{"compound": "monolayer SnSe2 on a polar monolayer of α-In2Se3-type In2Te3", "system": "2×2 on √3×√3 cells, rotated by 30°, the polar layer strained to fit, the polar layer's dipole away from SnSe2, which lies on its sixfold side", "method": "HSE06-D3(BJ) on r2SCAN+rVV10 geometries", "remark": "not checked against measurements", "voltage of the top-side vacuum with respect to the bottom-side vacuum [V]": -1.010}
{"compound": "ML GaSe/ML Al₂Se₃ vdW heterostructure (Al₂Se₃ in the polar α-In₂Se₃ phase)", "system": "GaSe (1×1) on the four-coordinate face of the polar monolayer (1×1), the latter strained to match and polarized toward the interface", "method": "HSE06-D3(BJ) on r2SCAN+rVV10 geometries", "remark": "not checked against measurements", "voltage of the top-side vacuum with respect to the bottom-side vacuum [V]": 1.900}